First-principles data

transition-state theory on HSE06-D3(BJ)//r²SCAN+rVV10 gives the reaction Si-O-H* + Ti(OMe)4 → Si-O-Ti(OMe)3* + MeOH (next cycle's ligand exchange; following O-H* + SiCl4 → O-SiCl3* + HCl and then O-SiCl3* + H2O → O-SiCl2(OH)* + HCl and then O-SiCl2(OH)* + H2O → O-SiCl(OH)2* + HCl and then O-SiCl(OH)2* + H2O → O-Si(OH)3* + HCl; the grafted Si is bonded to one O of the surface) on α-cristobalite SiO2(101) with a single-silanol surface concentration of 4.9 × 10¹⁴ cm⁻² (in-plane supercell area of 1.63 nm²) (remark: r2SCAN+rVV10 missed its lab check on barriers; the products lie above the transition state) a lg(k/s⁻¹) for passage over the barrier from the adsorbed state at 100 °C of 8.8, a lg(k/s⁻¹) for passage over the barrier from the adsorbed state at 200 °C of 9.7, a lg(k/s⁻¹) for passage over the barrier from the adsorbed state at 300 °C of 10.3 and a lg(k/s⁻¹) for passage over the barrier from the adsorbed state at 400 °C of 10.7.